DFT results

SnSi2HfO8 in Pmmm | PBE0@PBE | calculated E<sub>g</sub> 4.64 eV
TaW<sub>2</sub>N<sub>3</sub> in P-62m, (10-10) surface plane, 8.6 Å thick layer | DFT-PBEsol | mean NN distance 2.113 Å | extent of the slab's atomic coordinates along the surface normal 6.987 Å | shortest interatomic contact 2.033 Å
3C-SiC in F-43m, (110) surface, 20.1 Å film, hydrogen-capped | DFT (LDA) | IP 5.02 eV
D03-ordered Fe<sub>3</sub>Al, substitutional Sn on the Al site (SnAl), substitution level 1/8 | DFT-PBE | near-Fermi-level density of states (DOS, window half-width ≈ 0.4 eV) 0.956 states/eV per atom | near-E<sub>F</sub> spin polarization -24.97 % | total spin moment m<sub>s</sub> of the cell 45.25 μ_B | maximum local spin moment 2.340 μ_B
CsSc<sub>3</sub>Au<sub>2</sub>Te<sub>6</sub> in C2/m, (110) surface plane, 8.0 Å thick layer | optB88-vdW | electron affinity χ 4.22 eV
ordered Sn<sub>0.5</sub>Ge<sub>0.5</sub>O<sub>2</sub> in P-42<sub>1</sub>m | MS2 | calculated E<sub>g</sub> 1.03 eV
ordered Cs<sub>0.5</sub>K<sub>0.5</sub>HF<sub>2</sub> in I422, (100) surface plane, 8.9 Å thick layer | HSE06@PBE (remark: doubtful: the cells may differ in a second way, such as a distortion that only some of them made, so their differences needn't come from the stated change) | calculated E<sub>g</sub> 8.37 eV
YSc<sub>4</sub>N<sub>5</sub> in C2/m | MACE-MPA-0 (machine-learned potential) (remark: without LO-TO splitting) | highest Γ-point phonon frequency 613 cm^-1
Mg<sub>3</sub>H<sub>2</sub>Cl<sub>4</sub> in I4/mmm | DFT (LDA) | direction-averaged hole mass m<sub>h</sub> (harmonic mean) 0.835 m0
rhombohedral YOF in R-3m, (0001) surface plane, 18.8 Å thick layer | revPBE (remark: doubtful: it includes the strain energy of another functional's geometry) | surface energy σ 0.72 J m-2
InAl<sub>2</sub>N<sub>2</sub>P in P3m1, (11-20) surface plane, 6.9 Å thick layer | AM05 | IP 4.82 eV
stishovite (SiO<sub>2</sub>) in P4<sub>2</sub>/mnm, (001) surface plane, 6.7 Å thick layer | DFT (LDA) | IP 6.99 eV [measured: SiO2 (amorphous): ionisation energy = 9.4 eV]
w-BN in P63mc, Zn substituting for B, 1 in 18 | PBE+D3(BJ)+U (remark: doubtful) | total spin moment m<sub>s</sub> of the cell 0.437 μ_B | maximum local spin moment 0.063 μ_B
Sc<sub>4</sub>O<sub>3</sub>Se<sub>2</sub>S in C2, (100) surface plane, 4.4 Å thick layer | DFT-PBE | surface energy σ 0.25 J m-2
InGaAlP3 in Imm2, (010) surface, 5.9 Å film | HSE06@PBE | IP 5.76 eV
ordered Na<sub>0.5</sub>Li<sub>0.5</sub>AgCl<sub>2</sub> in Pmm2, neutral Ag interstitial (Ag<sub>i</sub>), 32-atom simulation cell | DFT-PBEsol | largest host-atom relaxation distance 1.056 Å
VTaS<sub>4</sub> in Cmmm | DFT-PBEsol | volume 18.3 Å³/atom
W3MoSe4Te4 in P3m1, neutral W-on-Te antisite (site 2 of 4), 36-atom cell | rev-vdW-DF2 | maximum local spin moment 0.034 μ_B
NiAl4 in R-3m, neutral Ni vacancy, 35-atom cell | DFT-PBE | mean radial displacement of the defect's first coordination shell (positive outward) -0.094 Å | largest host-atom relaxation distance 0.101 Å
rock-salt NaBr in Fm-3m, (110) surface plane, 16.7 Å thick layer | HSE06@PBE | IP 6.82 eV
LiAgTa<sub>2</sub>Te<sub>6</sub> in C2/m, (010) surface plane, 5.5 Å thick layer | DFT-PBEsol | IP 4.83 eV
PdCu<sub>2</sub>O<sub>4</sub> in C2/c, neutral O vacancy (VO) (site 1 of 2), 28-atom host supercell, chemical potentials taken from the elemental phases | DFT (r2SCAN) (remark: doubtful: it includes the strain energy of another functional's geometry) | defect formation enthalpy ΔH<sub>f</sub> 1.98 eV
ZnSiPAs in R3m, (11-20) surface plane, 3.9 Å thick layer | DFT-PBE | calculated direct band gap 0.620 eV
FeGa<sub>2</sub>Se<sub>4</sub> in P-42m, neutral Ga vacancy (VGa), 28-atom host supercell, chemical potentials taken from the elemental phases | PET-OMat-S (machine-learned potential) | defect formation enthalpy ΔH<sub>f</sub> 2.06 eV
ordered Ge<sub>0.5</sub>Si<sub>0.5</sub>O<sub>2</sub> in C2, (001) surface plane, 12.7 Å thick layer | DFT (r2SCAN) | mean NN distance 1.638 Å | extent of the slab's atomic coordinates along the surface normal 12.04 Å | shortest interatomic contact 1.610 Å
ordered SrSe<sub>0.5</sub>S<sub>0.5</sub> in P4/mmm | GW (G0W0 from PBE) | calculated E<sub>g</sub> 3.69 eV
ScTaReZn in F-43m, neutral Zn on the Sc site (ZnSc), 32-atom simulation cell | DFT-PBEsol | mean radial displacement of the defect's first coordination shell (positive outward) -0.053 Å | largest host-atom relaxation distance 0.112 Å
BiSbSe<sub>3</sub> in R3m, 2D slab, layer count 1 | r2SCAN+rVV10 (remark: doubtful: it includes the strain energy of another functional's geometry) | formation enthalpy -0.30 eV/atom
ordered PtSTe<sub>0.25</sub>Se<sub>0.75</sub>, 2D slab | optB88-vdW (remark: doubtful) | electron affinity χ 5.19 eV
Sr<sub>2</sub>HgSn in I4/mmm | PET-MAD-S 1.6 (machine-learned potential) | volume 32.0 Å³/atom
Mg<sub>2</sub>TiSiO<sub>6</sub> in Cm, neutral Mg vacancy (VMg) (6-fold site), 30-atom simulation cell | PW91 (remark: doubtful: the moment doesn't fit the electron count, so bands are partly filled on this k-mesh) | total spin moment m<sub>s</sub> of the cell 0.922 μ_B | maximum local spin moment 0.324 μ_B
BaAgAs in P6<sub>3</sub>/mmc, neutral As vacancy (VAs), 24-atom simulation cell | HSEsol (remark: doubtful) | total spin moment m<sub>s</sub> of the cell 0.500 μ_B | maximum local spin moment 0.032 μ_B